KMoO<sub>3</sub> [Cmcm, no. 63]; r2SCAN; calculated VBM–CBM gap: 0.00 eV
RuOF2 [Cmmm]; HSE06; calculated VBM–CBM gap: 2.35 eV
BaCaYCuTeSe<sub>3</sub> [Cmc2<sub>1</sub>, no. 36]; HSE06; calculated VBM–CBM gap: 1.74 eV
Li<sub>5</sub>NbO<sub>5</sub> [C2/m, no. 12]; HSE06; calculated VBM–CBM gap: 4.63 eV
Ca<sub>2</sub>Si<sub>3</sub>O<sub>8</sub> [P2<sub>1</sub>/c, no. 14]; HSE06; calculated VBM–CBM gap: 6.37 eV
Y<sub>10</sub>Th<sub>5</sub>H<sub>4</sub>O<sub>20</sub>F<sub>6</sub> [C2/m, no. 12]; HSE06; calculated VBM–CBM gap: 5.28 eV
Pr<sub>10</sub>H<sub>3</sub>(SeH)<sub>3</sub>Se<sub>12</sub> [P6<sub>3</sub>/m, no. 176]; HSE06 (remark: 4f levels left out); calculated VBM–CBM gap: 1.27 eV
Zn2(AsO4)(OH) [P-1]; GW (G0W0@r2SCAN); calculated VBM–CBM gap: 5.43 eV
ordered GeSe<sub>0.25</sub>S<sub>0.75</sub> [P-1, no. 2]; HSE06; calculated VBM–CBM gap: 1.63 eV
Zr<sub>2</sub>Nb<sub>2</sub>C<sub>3</sub>As [P6<sub>3</sub>/mmc, no. 194]; PBEsol; calculated VBM–CBM gap: 0.00 eV
Ba2Si3O8 [P21/c]; HSE06; calculated VBM–CBM gap: 6.30 eV
Yb2LuNbO6 [P21/c]; DD-RSH-CAM with spin-orbit coupling; calculated VBM–CBM gap: 1.83 eV